We ran LDA on Nb3MoN4 [P-6m2] and found that its density of states within about 0.2 eV of the Fermi energy is 0.269 states/eV per atom.
We ran vdW-DF-C09 on monoclinic FeHgO [C2/m, monoclinic] (spins ferromagnetic) and found that its density of states within about 0.2 eV of the Fermi energy is 0.591 states/eV per atom, its degree of spin polarisation around EF is -38.01 % and its highest spin magnetic moment among all atomic sites is 2.650 Bohr magnetons.
When orthorhombic Ba2CuO3 [Immm, orthorhombic] (-2.4% biaxial strain in the (001) plane) is calculated with LDA, the density of states within about 0.2 eV of the Fermi energy is 0.120 states/eV per atom.
We ran LDA on Sc2Pb [P4/nmm] (on the lattice of Sc2Sb) and found that its density of states within about 0.2 eV of the Fermi energy is 0.771 states/eV per atom.
We ran PBEsol on orthorhombic Fe2CoNi5 [Pmmm, orthorhombic] and found that its density of states within about 0.2 eV of the Fermi energy is 0.666 states/eV per atom, its degree of spin polarisation around EF is -54.29 % and its highest spin magnetic moment among all atomic sites is 2.756 Bohr magnetons.
We ran WC on tetragonal Ti4TaC5 [I4/m, tetragonal] (at 5 GPa) and found that its density of states within about 0.2 eV of the Fermi energy is 0.223 states/eV per atom.
When orthorhombic HfZr2CoNi2Al3 [Amm2, orthorhombic] (-1% biaxial strain in the (001) plane) is calculated with optB88-vdW, the density of states within about 0.2 eV of the Fermi energy is 0.685 states/eV per atom.
We ran WC on cubic CrIr2Ge [Fm-3m, cubic] and found that its density of states within about 0.2 eV of the Fermi energy is 0.743 states/eV per atom, its Fermi-surface average of vF is 2.338 10⁵ m/s, its degree of spin polarisation around EF is 72.76 % and its highest spin magnetic moment among all atomic sites is 2.681 Bohr magnetons.